First-principles data

PET-MAD-S 1.6 (machine-learned potential) run on Au2Ag6Sb (space group Immm) finished: cell volume per atom = 18.5 A^3/atom
HSE06 run on InGa3As4 (space group Amm2) finished: cell volume per atom = 25.6 A^3/atom
PBEsol run on ThPt2Si2 (space group Fmmm) finished: cell volume per atom = 17.6 A^3/atom
HSE06 run on ordered Mg0.25Zn0.5Cd0.25S0.25Se0.25Te0.5 (space group P1) finished: cell volume per atom = 27.3 A^3/atom
r2SCAN run on CdGa4Sb4S (space group Cm) finished: cell volume per atom = 28.2 A^3/atom
MACE-MPA-0 (machine-learned potential) run on ordered In0.5GaAl0.5O3 (space group C2/c) finished: cell volume per atom = 11.4 A^3/atom
PET-OMat-S (machine-learned potential) run on HfZr2Ga2 (space group P4/mbm) finished: cell volume per atom = 19.9 A^3/atom
HSE06 run on ordered In0.375Ga0.125Al0.5Sb0.875As0.125 (space group Pm) finished: cell volume per atom = 30.5 A^3/atom
PBEsol run on Fe6Ga2B (space group P-62m) finished: cell volume per atom = 11.0 A^3/atom
r²SCAN+D3(BJ) run on Ga2AlNP2 (space group I-4m2) finished: cell volume per atom = 16.8 A^3/atom
PBEsol run on Pt2Cu (space group P6_3/mmc) finished: cell volume per atom = 14.0 A^3/atom
PET-OMAD-S (machine-learned potential) run on MgTi2C (space group P6_3/mmc) finished: cell volume per atom = 15.0 A^3/atom